Computed values

HSE06 on r2SCAN geometries run on amorphous phase of InGaZnO4 (3 K/ps quench), Ga atom (neighbours O at 1.82, 1.86, 1.87 and 1.90 Å; nearest metal Zn at 2.98 Å; 4.54 Å from the defect) at an O vacancy (charge +1; the missing O was bonded to 1 Ga and 2 Zn; nearest metals Ga at 1.8 Å, Zn at 2.1 Å, Zn at 2.1 Å, Zn at 3.2 Å and Zn at 3.5 Å) (remark: a learned potential made the glass; this form is never the stable one in HSE06) finished: s-orbital spin population in the atom's PAW sphere = 0.004 electrons, p-electron spin moment of the atom within its PAW sphere = 0.003 electrons, d-projected spin population within the atomic PAW sphere = 0.001 electrons
HSE06 on r2SCAN geometries run on a-InGaZnO (In:Ga:Zn = 1:3:6), Zn atom (neighbours O at 1.95, 1.97, 2.03 and 2.12 Å; H at 2.11 Å; nearest metal Zn at 2.91 Å; 2.11 Å from the defect) at interstitial H (charge 0; as H on metal; nearest metals Zn at 1.8 Å, Zn at 1.8 Å, Zn at 2.1 Å, Zn at 2.4 Å and Ga at 3.0 Å) (remark: a learned potential made the glass; the structure isn't a minimum in HSE06; this form is never the stable one in HSE06) finished: s-orbital spin population in the atom's PAW sphere = -0.003 electrons, p-electron spin moment of the atom within its PAW sphere = -0.002 electrons, d-projected spin population within the atomic PAW sphere = 0.011 electrons
HSE06 on r2SCAN geometries run on amorphous gallium-zinc oxide (1:5 Ga:Zn), Ga atom (neighbours O at 1.81, 1.84, 1.86 and 1.89 Å; nearest metal Zn at 2.83 Å; 3.3 Å from the defect) at interstitial H (charge 0; as H on metal; nearest metals Zn at 1.6 Å, Zn at 1.7 Å, Zn at 2.6 Å, Zn at 2.7 Å and Ga at 3.3 Å) (remark: a learned potential made the glass; the structure isn't a minimum in HSE06; this form is never the stable one in HSE06) finished: s-orbital spin population in the atom's PAW sphere = -0.001 electrons, p-electron spin moment of the atom within its PAW sphere = -0.002 electrons, d-projected spin population within the atomic PAW sphere = 0.001 electrons
HSE06 on r2SCAN geometries run on amorphous indium-gallium oxide (1:5 In:Ga), Ga atom (neighbours O at 1.85, 1.85, 1.86 and 1.93 Å; nearest metal Ga at 3.05 Å; 4.61 Å from the defect) at an O vacancy (charge +1; the missing O was bonded to 1 In and 2 Ga; nearest metals Ga at 1.8 Å, Ga at 2.0 Å, In at 2.1 Å, Ga at 3.6 Å and Ga at 3.6 Å) (remark: a learned potential made the glass; this form is never the stable one in HSE06) finished: s-orbital spin population in the atom's PAW sphere = 0.003 electrons, p-electron spin moment of the atom within its PAW sphere = 0.003 electrons, d-projected spin population within the atomic PAW sphere = 0.001 electrons